TmBr3 (R-3): calculated and measured properties

Density
- calculated, PBE: 4.22 g/cm³
- experiment: 5.02 g/cm³ (FeCl3 type)
- experiment: 5.03 g/cm³ (trigonal)

Formation energy
- calculated, PBE: -1.906 eV/atom
- experiment: -849 kJ/mol, or -2.2 eV/atom (formation enthalpy, 298.15 K)